Relaxed structures from a DFT study of interstitial V at the perfect 60° dislocation in Si (Fd-3m)

They can include metastable forms and reference structures, such as a clean host or a free molecule. Learned potentials proposed many of the starting structures, and made any amorphous part.

The defect in the dipole's cell (Si576V, charge +2, net moment 3 μB), relaxed in r2SCAN:
577
Lattice="18.2425 -18.9558 -1.0481 21.6862 18.9558 0.6063 0 0 15.3992" pbc="T T T"
Si 23.813 -0.406 -0.181
Si 25.956 0.434 -0.188
Si 17.627 -2.761 -0.061
Si 19.821 -16.203 0.008
Si 22.107 -15.403 0.022
Si 22.261 -5.927 0.048
Si 15.477 -3.595 0.008
Si 22.103 -3.562 -0.034
Si 24.312 -2.742 -0.014
Si 15.477 -15.434 0.059
Si 15.643 -13.084 0.139
Si 22.274 -13.035 0.071
Si 24.548 -12.271 0.111
Si 17.848 -12.25 0.088
Si 17.892 -9.89 0.107
Si 24.593 -9.876 0.108
Si 20.103 -9.086 0.081
Si 13.502 -6.827 0.147
Si 20.049 -6.722 0.05
Si 26.842 -6.65 0.121
Si 15.644 -5.948 0.088
Si 29.095 -3.305 0.14
Si 11.3 -3.175 0.144
Si 13.547 -9.145 0.177
Si 26.85 -9.076 0.166
Si 29.095 -5.761 0.184
Si 31.537 -2.636 0.347
Si 10.892 -0.927 0.332
Si 11.347 -9.872 0.351
Si 9.131 -6.134 0.487
Si 38.794 -0.428 0.51
Si 32.235 -0.327 0.451
Si 34.508 0.393 0.517
Si 6.915 -6.769 0.609
Si 9.145 -3.849 0.59
Si 34.94 2.73 0.723
Si 4.989 -2.744 0.757
Si 30.797 3.84 0.896
Si 33.034 6.78 0.893
Si 5.434 -0.409 0.969
Si 7.709 0.312 1.039
Si 1.145 0.41 0.972
Si 30.826 6.12 1.045
Si 8.399 2.621 1.133
Si 29.045 0.901 1.196
Si 28.598 9.881 1.153
Si 28.648 3.161 1.329
Si 10.841 3.29 1.342
Si 10.84 5.744 1.295
Si 13.085 9.06 1.313
Si 26.399 9.155 1.305
Si 24.299 13.068 1.347
Si 17.672 5.91 1.431
Si 24.278 5.926 1.393
Si 13.092 6.634 1.359
Si 19.883 6.709 1.43
Si 26.41 6.835 1.379
Si 19.833 9.071 1.399
Si 15.341 9.861 1.372
Si 22.043 9.879 1.376
Si 22.094 12.238 1.394
Si 15.389 12.255 1.369
Si 17.663 13.018 1.411
Si 24.457 15.42 1.416
Si 15.619 2.725 1.494
Si 22.304 2.742 1.537
Si 17.827 3.546 1.513
Si 24.456 3.577 1.472
Si 17.831 15.386 1.46
Si 20.117 16.185 1.474
Si 13.974 -0.456 1.674
Si 20.533 -0.416 1.726
Si 16.113 0.389 1.663
Si 22.709 0.401 1.736
Si 27.172 -0.305 1.764
Si 18.754 -15.401 1.942
Si 18.754 -3.569 1.88
Si 25.54 -3.503 1.943
Si 14.378 -2.805 1.927
Si 20.939 -2.763 1.869
Si 16.517 -16.241 1.964
Si 18.93 -13.041 2.003
Si 21.169 -12.239 1.997
Si 21.219 -9.871 2.006
Si 16.799 -9.096 2.037
Si 23.457 -9.082 2.022
Si 16.739 -6.743 2.013
Si 23.418 -6.703 1.985
Si 18.924 -5.929 1.967
Si 25.653 -5.887 2.022
Si 12.365 -3.902 2.048
Si 27.782 -2.617 2.001
Si 14.583 -12.259 2.069
Si 14.616 -9.923 2.097
Si 27.973 -9.922 2.11
Si 30.228 -6.621 2.134
Si 12.439 -6.184 2.125
Si 32.518 -5.883 2.241
Si 10.242 -9.153 2.312
Si 32.64 -3.496 2.28
Si 34.987 -2.765 2.346
Si 31.179 0.708 2.278
Si 10.233 -6.854 2.371
Si 35.504 -0.436 2.438
Si 8.125 -2.947 2.55
Si 37.771 0.377 2.454
Si 5.864 -5.957 2.557
Si 5.938 -3.631 2.651
Si 33.961 3.615 2.67
Si 10.846 -0.895 2.777
Si 31.759 2.935 2.76
Si 34.065 5.944 2.783
Si 2.189 -0.4 2.898
Si 4.477 0.404 2.938
Si 8.568 -0.666 2.96
Si 4.952 2.741 2.995
Si 29.719 6.841 3.003
Si 29.705 9.142 3.043
Si 7.298 3.465 3.06
Si 7.419 5.856 3.093
Si 27.561 6.043 3.249
Si 9.708 6.598 3.197
Si 11.961 9.901 3.219
Si 25.301 9.942 3.227
Si 12.148 2.625 3.322
Si 14.283 5.877 3.304
Si 16.517 6.691 3.343
Si 23.182 6.73 3.321
Si 16.479 9.071 3.307
Si 23.132 9.083 3.293
Si 18.718 9.859 3.324
Si 18.772 12.227 3.333
Si 25.344 12.267 3.257
Si 21.011 13.028 3.33
Si 25.553 2.789 3.413
Si 14.395 3.494 3.384
Si 21.171 3.556 3.443
Si 27.637 3.719 3.358
Si 21 5.913 3.36
Si 21.189 15.388 3.388
Si 23.432 16.218 3.371
Si 12.69 0.307 3.503
Si 18.989 2.745 3.459
Si 17.218 -0.425 3.63
Si 19.382 0.399 3.622
Si 23.916 -0.398 3.683
Si 26.081 0.482 3.688
Si 22.106 -3.558 3.815
Si 17.635 -2.767 3.795
Si 24.321 -2.744 3.838
Si 19.819 -16.2 3.858
Si 15.47 -15.433 3.899
Si 22.102 -15.396 3.87
Si 22.272 -13.031 3.919
Si 17.843 -12.252 3.936
Si 20.103 -9.086 3.929
Si 20.05 -6.721 3.897
Si 15.644 -5.954 3.942
Si 22.263 -5.925 3.896
Si 15.488 -3.6 3.852
Si 11.222 -2.995 3.857
Si 15.633 -13.079 3.974
Si 24.545 -12.268 3.958
Si 17.891 -9.891 3.955
Si 24.592 -9.875 3.956
Si 26.848 -9.078 4.015
Si 26.838 -6.653 3.969
Si 29.088 -5.767 4.03
Si 29.08 -3.316 3.981
Si 13.549 -9.178 4.055
Si 13.516 -6.869 4.051
Si 11.344 -9.9 4.201
Si 31.504 -2.647 4.187
Si 32.068 -0.316 4.212
Si 9.139 -6.09 4.322
Si 34.408 0.405 4.326
Si 6.925 -6.749 4.449
Si 9.136 -3.793 4.414
Si 38.805 -0.434 4.366
Si 5.015 -2.748 4.625
Si 34.93 2.729 4.558
Si 33.022 6.748 4.741
Si 1.133 0.415 4.817
Si 30.801 3.787 4.761
Si 5.535 -0.423 4.861
Si 30.812 6.083 4.88
Si 7.879 0.29 4.977
Si 8.432 2.627 4.994
Si 28.6 9.899 4.987
Si 26.411 6.867 5.115
Si 26.396 9.176 5.124
Si 10.856 3.298 5.2
Si 10.846 5.748 5.15
Si 24.29 5.938 5.237
Si 13.097 6.636 5.21
Si 13.087 9.061 5.164
Si 15.343 9.86 5.224
Si 22.043 9.879 5.225
Si 22.095 12.239 5.246
Si 15.392 12.252 5.222
Si 24.304 13.066 5.208
Si 15.61 2.724 5.342
Si 28.721 2.975 5.304
Si 24.439 3.584 5.322
Si 17.668 5.907 5.282
Si 19.88 6.706 5.281
Si 19.832 9.071 5.251
Si 17.665 13.013 5.261
Si 17.835 15.378 5.311
Si 24.472 15.42 5.282
Si 20.116 16.181 5.323
Si 22.294 2.748 5.381
Si 17.825 3.54 5.364
Si 13.842 -0.502 5.497
Si 16.009 0.377 5.497
Si 22.707 0.406 5.549
Si 20.544 -0.418 5.557
Si 18.759 -3.573 5.733
Si 20.942 -2.764 5.718
Si 27.242 -0.328 5.677
Si 16.507 -16.237 5.81
Si 18.75 -15.404 5.794
Si 21.167 -12.242 5.847
Si 23.415 -6.707 5.835
Si 18.931 -5.93 5.818
Si 12.293 -3.734 5.81
Si 25.537 -3.513 5.795
Si 14.38 -2.809 5.764
Si 18.928 -13.044 5.851
Si 14.598 -12.274 5.925
Si 21.217 -9.874 5.856
Si 16.805 -9.094 5.887
Si 23.456 -9.087 5.872
Si 16.747 -6.74 5.863
Si 12.391 -6.059 5.939
Si 25.65 -5.895 5.874
Si 27.785 -2.646 5.858
Si 14.633 -9.949 5.955
Si 27.974 -9.918 5.96
Si 30.228 -6.615 5.983
Si 10.245 -9.137 6.146
Si 32.516 -5.873 6.088
Si 32.639 -3.482 6.121
Si 10.225 -6.835 6.207
Si 34.985 -2.76 6.188
Si 35.463 -0.424 6.248
Si 31.369 0.645 6.222
Si 37.75 0.382 6.286
Si 5.883 -5.959 6.412
Si 8.186 -2.949 6.423
Si 29.09 0.876 6.393
Si 5.983 -3.627 6.516
Si 34.009 3.622 6.529
Si 31.827 2.925 6.608
Si 34.077 5.947 6.632
Si 2.168 -0.396 6.729
Si 4.437 0.417 6.748
Si 4.95 2.748 6.835
Si 29.714 6.859 6.829
Si 8.769 -0.725 6.918
Si 7.298 3.48 6.9
Si 7.418 5.866 6.938
Si 29.707 9.157 6.876
Si 27.514 6.166 7.017
Si 9.707 6.604 7.045
Si 27.558 3.886 7.101
Si 23.136 9.086 7.144
Si 11.962 9.905 7.069
Si 25.317 9.92 7.075
Si 25.361 12.256 7.114
Si 12.15 2.593 7.18
Si 25.551 2.783 7.243
Si 14.391 3.483 7.237
Si 14.281 5.869 7.158
Si 21.003 5.91 7.21
Si 16.515 6.686 7.195
Si 23.183 6.733 7.159
Si 16.478 9.066 7.158
Si 18.715 9.856 7.175
Si 18.769 12.223 7.185
Si 21.007 13.024 7.18
Si 21.181 15.384 7.237
Si 23.417 16.222 7.215
Si 18.992 2.744 7.31
Si 21.176 3.551 7.297
Si 17.217 -0.42 7.446
Si 12.752 0.28 7.426
Si 23.815 -0.409 7.515
Si 19.394 0.398 7.453
Si 25.953 0.435 7.502
Si 17.627 -2.762 7.638
Si 19.821 -16.203 7.708
Si 22.107 -15.403 7.722
Si 20.049 -6.723 7.749
Si 22.26 -5.928 7.748
Si 15.477 -3.596 7.707
Si 22.103 -3.563 7.665
Si 24.311 -2.744 7.684
Si 15.485 -15.435 7.764
Si 15.646 -13.085 7.829
Si 22.274 -13.035 7.77
Si 17.849 -12.25 7.786
Si 24.548 -12.271 7.811
Si 17.893 -9.891 7.805
Si 24.593 -9.877 7.807
Si 20.103 -9.086 7.781
Si 13.502 -6.829 7.845
Si 26.842 -6.651 7.82
Si 15.644 -5.948 7.787
Si 29.094 -3.308 7.837
Si 11.299 -3.177 7.843
Si 13.547 -9.146 7.873
Si 26.849 -9.077 7.866
Si 29.094 -5.762 7.884
Si 11.347 -9.875 8.04
Si 31.535 -2.639 8.048
Si 10.892 -0.929 8.031
Si 32.228 -0.331 8.144
Si 9.13 -6.138 8.182
Si 38.794 -0.428 8.211
Si 34.503 0.392 8.215
Si 6.917 -6.781 8.31
Si 9.144 -3.852 8.289
Si 34.952 2.726 8.422
Si 4.989 -2.745 8.456
Si 30.81 3.836 8.556
Si 33.029 6.778 8.579
Si 5.434 -0.41 8.669
Si 7.709 0.311 8.739
Si 1.144 0.41 8.673
Si 30.819 6.113 8.708
Si 29.04 0.912 8.843
Si 8.399 2.621 8.833
Si 28.604 9.866 8.84
Si 26.377 6.854 8.931
Si 28.656 3.168 8.986
Si 10.841 3.29 9.041
Si 10.84 5.743 8.995
Si 13.085 9.06 9.013
Si 26.396 9.171 9.004
Si 24.299 13.067 9.049
Si 17.674 5.91 9.132
Si 24.261 5.925 9.09
Si 13.092 6.634 9.058
Si 19.885 6.708 9.131
Si 19.833 9.071 9.1
Si 15.341 9.86 9.072
Si 22.043 9.877 9.075
Si 22.094 12.237 9.095
Si 15.389 12.255 9.069
Si 17.663 13.018 9.111
Si 24.457 15.419 9.119
Si 15.618 2.723 9.194
Si 22.303 2.741 9.24
Si 17.826 3.545 9.212
Si 24.453 3.577 9.161
Si 17.831 15.386 9.16
Si 20.116 16.185 9.174
Si 13.973 -0.458 9.374
Si 20.534 -0.417 9.426
Si 27.179 -0.297 9.449
Si 16.112 0.387 9.362
Si 22.711 0.4 9.432
Si 18.758 -15.4 9.645
Si 18.755 -3.569 9.58
Si 25.542 -3.5 9.64
Si 14.376 -2.809 9.626
Si 20.939 -2.763 9.568
Si 16.521 -16.242 9.668
Si 18.932 -13.04 9.701
Si 21.17 -12.238 9.696
Si 21.22 -9.871 9.705
Si 16.802 -9.095 9.736
Si 23.458 -9.081 9.722
Si 16.74 -6.742 9.711
Si 23.419 -6.702 9.684
Si 18.925 -5.928 9.667
Si 25.654 -5.886 9.721
Si 12.362 -3.907 9.747
Si 27.783 -2.611 9.697
Si 14.598 -12.256 9.764
Si 14.618 -9.92 9.793
Si 27.973 -9.922 9.81
Si 30.228 -6.621 9.834
Si 12.435 -6.191 9.823
Si 32.517 -5.883 9.942
Si 10.239 -9.165 10.002
Si 32.639 -3.497 9.979
Si 34.986 -2.766 10.046
Si 31.16 0.707 9.964
Si 10.227 -6.86 10.068
Si 35.5 -0.436 10.135
Si 8.125 -2.948 10.248
Si 37.769 0.377 10.155
Si 5.863 -5.958 10.252
Si 5.938 -3.631 10.349
Si 31.759 2.936 10.422
Si 33.966 3.611 10.367
Si 10.846 -0.896 10.476
Si 34.082 5.938 10.452
Si 2.189 -0.399 10.598
Si 4.477 0.405 10.637
Si 8.568 -0.667 10.66
Si 4.952 2.742 10.694
Si 29.718 6.819 10.689
Si 29.696 9.132 10.748
Si 7.299 3.465 10.76
Si 7.419 5.856 10.792
Si 27.469 6.088 10.819
Si 9.708 6.598 10.897
Si 11.961 9.901 10.919
Si 25.3 9.937 10.93
Si 12.147 2.625 11.021
Si 27.648 3.669 11.018
Si 14.283 5.876 11.004
Si 16.518 6.691 11.043
Si 23.186 6.731 11.024
Si 16.479 9.07 11.007
Si 23.13 9.083 10.996
Si 18.717 9.858 11.024
Si 18.771 12.226 11.033
Si 25.345 12.266 10.961
Si 21.011 13.028 11.03
Si 25.538 2.789 11.113
Si 14.394 3.494 11.083
Si 21.168 3.555 11.142
Si 21.002 5.913 11.064
Si 21.189 15.388 11.088
Si 23.431 16.219 11.071
Si 12.69 0.306 11.203
Si 18.986 2.745 11.159
Si 17.218 -0.425 11.329
Si 19.382 0.399 11.322
Si 23.918 -0.397 11.382
Si 26.086 0.482 11.376
Si 22.107 -3.556 11.514
Si 17.635 -2.767 11.495
Si 24.324 -2.744 11.536
Si 19.822 -16.199 11.559
Si 15.469 -15.434 11.6
Si 22.104 -15.395 11.57
Si 22.272 -13.03 11.619
Si 17.846 -12.251 11.635
Si 20.104 -9.085 11.629
Si 20.051 -6.72 11.596
Si 15.646 -5.953 11.641
Si 22.264 -5.923 11.596
Si 15.488 -3.6 11.552
Si 11.222 -2.996 11.557
Si 15.637 -13.08 11.673
Si 24.546 -12.267 11.658
Si 17.892 -9.89 11.654
Si 24.592 -9.875 11.655
Si 26.848 -9.077 11.714
Si 13.516 -6.863 11.75
Si 26.838 -6.652 11.668
Si 29.088 -5.765 11.729
Si 29.08 -3.313 11.677
Si 13.559 -9.173 11.753
Si 11.344 -9.873 11.901
Si 31.502 -2.645 11.886
Si 32.057 -0.308 11.902
Si 9.14 -6.091 12.021
Si 34.403 0.404 12.024
Si 6.924 -6.739 12.148
Si 9.136 -3.792 12.113
Si 38.805 -0.434 12.065
Si 5.014 -2.745 12.322
Si 34.926 2.728 12.259
Si 30.818 3.781 12.432
Si 33.122 6.775 12.436
Si 1.133 0.416 12.517
Si 5.535 -0.421 12.559
Si 30.924 6.129 12.589
Si 7.879 0.291 12.676
Si 8.433 2.627 12.694
Si 28.602 9.909 12.683
V 28.636 5.321 12.767
Si 10.846 5.748 12.849
Si 26.401 6.864 12.822
Si 26.406 9.18 12.827
Si 10.856 3.298 12.9
Si 24.282 5.926 12.949
Si 13.096 6.636 12.91
Si 13.087 9.061 12.864
Si 15.342 9.859 12.924
Si 22.042 9.88 12.927
Si 22.095 12.24 12.946
Si 15.391 12.251 12.922
Si 24.304 13.066 12.909
Si 15.608 2.724 13.041
Si 28.728 2.86 12.988
Si 24.43 3.578 13.023
Si 17.668 5.906 12.983
Si 19.881 6.706 12.983
Si 19.831 9.071 12.951
Si 17.664 13.013 12.961
Si 17.835 15.378 13.01
Si 24.472 15.421 12.981
Si 20.116 16.182 13.022
Si 22.284 2.744 13.08
Si 17.823 3.539 13.064
Si 13.842 -0.502 13.197
Si 16.009 0.377 13.197
Si 22.708 0.404 13.25
Si 20.544 -0.419 13.257
Si 18.759 -3.573 13.433
Si 20.942 -2.764 13.418
Si 27.236 -0.324 13.379
Si 16.507 -16.237 13.51
Si 18.75 -15.404 13.493
Si 21.167 -12.241 13.547
Si 23.416 -6.705 13.535
Si 18.932 -5.93 13.518
Si 12.292 -3.733 13.511
Si 25.537 -3.509 13.496
Si 14.38 -2.809 13.464
Si 18.928 -13.043 13.552
Si 14.61 -12.272 13.626
Si 21.218 -9.873 13.556
Si 16.806 -9.094 13.587
Si 23.457 -9.085 13.572
Si 16.747 -6.74 13.563
Si 12.392 -6.057 13.641
Si 25.652 -5.893 13.574
Si 27.788 -2.644 13.557
Si 14.633 -9.946 13.658
Si 27.974 -9.917 13.659
Si 30.228 -6.614 13.682
Si 32.516 -5.872 13.787
Si 32.639 -3.48 13.82
Si 10.249 -9.132 13.856
Si 10.224 -6.829 13.91
Si 34.986 -2.76 13.887
Si 35.462 -0.424 13.946
Si 31.383 0.652 13.923
Si 37.75 0.382 13.984
Si 5.88 -5.952 14.112
Si 8.186 -2.947 14.122
Si 5.982 -3.622 14.214
Si 29.105 0.816 14.171
Si 33.992 3.621 14.225
Si 31.796 2.942 14.33
Si 2.169 -0.395 14.428
Si 4.438 0.417 14.447
Si 34.092 5.943 14.358
Si 4.951 2.748 14.535
Si 8.769 -0.723 14.617
Si 7.299 3.48 14.6
Si 7.418 5.867 14.638
Si 29.748 6.897 14.574
Si 29.7 9.191 14.58
Si 9.707 6.605 14.745
Si 27.56 3.866 14.825
Si 27.489 6.195 14.811
Si 23.137 9.086 14.843
Si 11.962 9.906 14.769
Si 25.32 9.913 14.784
Si 25.363 12.252 14.812
Si 12.15 2.594 14.88
Si 25.54 2.781 14.939
Si 14.391 3.484 14.936
Si 14.28 5.869 14.857
Si 21.006 5.911 14.912
Si 16.514 6.686 14.894
Si 23.188 6.734 14.872
Si 16.477 9.066 14.857
Si 18.714 9.856 14.874
Si 18.768 12.223 14.884
Si 21.006 13.025 14.88
Si 21.181 15.385 14.936
Si 23.417 16.224 14.913
Si 18.989 2.744 15.01
Si 21.173 3.552 14.998
Si 17.217 -0.42 15.145
Si 12.753 0.281 15.125
Si 19.393 0.398 15.153
